* HfRu2IrO8 (space group C2/m), +2.4% uniaxial strain along [100]: DFT-LDA density of states within about 0.4 eV of the Fermi energy 0.661 states/eV per atom
* In2S3 (indium(III) sulfide) (space group R-3m), fixed Sb2S3 cell: HSE06@PBE calculated direct gap E_g,dir 1.786 eV; vs expt.: unstrained In2S3 (β, I41/amd): smallest direct gap = 2.03 eV (300 K, optical)
* In2Ga3Sb5 (space group R3m): r2SCAN+rVV10 (remark: doubtful: it includes the strain energy of another functional's geometry) formation energy from the elements -0.2 eV per atom
* RuNi6Al (space group P4/mmm): DFT (PBE) unit cell dimension a 5.064 Å, unit-cell edge length c 3.610 Å, density ρ 8.613 g/cc, average distance from each atom to its closest neighbor 2.531 Å, shortest bond length from Ni to its first coordination sphere 2.530 Å, longest center-to-vertex distance in the Ni coordination polyhedron 2.543 Å